| compound | space group | case | method | result |
|---|---|---|---|---|
| tetragonal iridium cobalt nickel silicide IrCoNiSi6 | No. 107 | under biaxial strain of +3% in the (001) plane | DFT-r2SCAN | density of states within about 0.2 eV of the Fermi level 0.277 states/eV per atom |
| monoclinic magnesium indium vanadium oxide Mg2InVO6 | No. 9 | under biaxial strain of +3% in the (001) plane | DFT-r2SCAN | energy relative to the unstrained cell 9.743 meV/atom; mean in-plane stress, positive in tension 4.064 GPa |